Simulation summary

| Compound | Space group | System | Theory | Remark | Result |
|---|---|---|---|---|---|
| Al substituting for Hf paired with an O vacancy at the 180° domain wall on (010) in polar orthorhombic (Pca2₁) HfO2 | - | defect complex of charge +1 at (0, 0, 0) and (-0.25, -0.25, 0.25) in the paraelectric parent cell, 3-coordinated O site, one per 53 Å² of wall, tetragonal pattern unreversed, polar layers unshifted, oxygen staying within its cation tetrahedron as the wall advances | r2SCAN+rVV10 | not checked against measurements; the wall slides freely from some places; uncorrected for its images' field, which can attract the wall | overall activation energy for the domain wall to cross the defect, easier direction 1.511 eV; ΔE_barrier for the DW to pass the defect, overall, harder direction 1.567 eV |
| NH2/NH-terminated amorphous Si3N4 (4.3 NH2/nm², 4.3 NH/nm²) | - | bis(cyclopentadienyl)dimethylhafnium adsorbed on a full inhibitor layer of acetic acid (bound by AcOH + NH2* → C2H3O2* + NH3; 4.3 per nm²), supercell area 1.16 nm², p_gas = 10 Pa | transition-state theory on HSE06-D3(BJ)//r2SCAN+rVV10 | not checked against measurements; one patch of a glass that a learned potential made; the slab has a lower form; with estimated vibrations | common logarithm of the fraction of sites occupied by the intact molecule at equilibrium at 250 °C, disregarding reactions -6.1 |
| amorphous InGaZnO4 (cooled at 3 K/ps) | - | O atom (bonded to 3 Ga; 2.57 Å from the defect) at an O vacancy holding two H (charge 0; as two H on metals; the missing O was bonded to 3 Ga; nearest metals Ga at 1.6 Å, Ga at 2.1 Å, Ga at 2.8 Å, Ga at 2.9 Å and Zn at 3.3 Å) | HSE06 on r2SCAN geometries | such values missed their lab check; a learned potential made the glass; includes a lasting rearrangement of the glass | oxygen-17 quadrupolar coupling C_Q 5.42 MHz |
| wurtzite GaN | P6_3mc | copper-on-gallium substitution, charge -1, spin 1/2, about Cs symmetry, nucleus: Ga with 4 N at 1.92 to 1.96 Å, 3.17 Å from the atom with the most spin, mean of 3 alike | PBEsol on HSE06 geometries | not a gapped ground state in this method | ⁶⁹Ga nuclear quadrupole coupling eQV_zz/h -9.96 MHz; net spin within the atom's Voronoi cell 0.005 electrons |
| homogeneous gas-phase protolytic reaction between SiHCl3 and HN(CH3)2 producing SiCl3N(CH3)2 and H2 | - | - | ωB97M-V//ωB97X-D3(BJ) | this method missed its lab check on activation energies | singlet TS enthalpy relative to isolated reactants (T = 298 K) 120.2 kJ/mol |
| a shorted capacitor of tetragonal (P4mm) KNbO3 (001) between MoO2-ended SrMoO3(001) electrodes | - | 17 cation planes thick, ending in KO, cubic perovskite SrMoO3 strained to fit the film, abrupt single-domain model, planes counted from the interface that the polarization points away from | r2SCAN+rVV10 | not checked against measurements | out-of-plane component of the cation–anion relative polar displacement for cation layer 1 0.10 Å; out-of-plane component of the cation–anion relative polar displacement for cation layer 2 0.14 Å; out-of-plane component of the cation–anion relative polar displacement for cation layer 3 0.09 Å; out-of-plane component of the cation–anion relative polar displacement for cation layer 4 0.14 Å; out-of-plane component of the cation–anion relative polar displacement for cation layer 5 0.09 Å; out-of-plane component of the cation–anion relative polar displacement for cation layer 6 0.14 Å |
| bare Cu(111) surface | - | reaction AlMe3 → AlMe2* + Me* (AlMe3 = trimethylaluminium) at a full inhibitor layer of acetic acid (bound by AcOH → C2H3O2* + ½ H2; 6.7 per nm²), lateral cell area: 1.48 nm² | r2SCAN+rVV10 | not checked against measurements; from a constrained structure, not a true saddle; the inhibitors move aside, over an unknown barrier | transition-state energy relative to the separated reactants -0.15 eV; activation energy Ea referenced to the adsorbed state 0.23 eV; transition-state destabilization by the inhibitor (positive if raised), inhibited minus uninhibited surface at their respective best sites 0.77 eV |
| 4H-SiC | - | aluminum-on-silicon substitution, 4H structure, h site of the Si sublattice, defect charge -1, 1 × 10^20 defects per cm³, scattering by free carriers omitted | PBEsol (partly with r2SCAN force constants) + T-matrix and Boltzmann transport | the same calculation in r2SCAN missed its lab check on dopants that give free carriers; the defect's scattering is probably a little low | ⟨τph-def⁻¹⟩ at 2 THz (IFC perturbation only) 0.014 ns⁻¹; ⟨τph-def⁻¹⟩ at 3 THz (IFC perturbation only) 0.070 ns⁻¹; ⟨τph-def⁻¹⟩ at 4 THz (IFC perturbation only) 0.24 ns⁻¹; ⟨τph-def⁻¹⟩ at 6 THz (IFC perturbation only) 2.4 ns⁻¹; ⟨τph-def⁻¹⟩ at 8 THz (IFC perturbation only) 21 ns⁻¹; ⟨τph-def⁻¹⟩ at 12 THz (IFC perturbation only) 21 ns⁻¹ |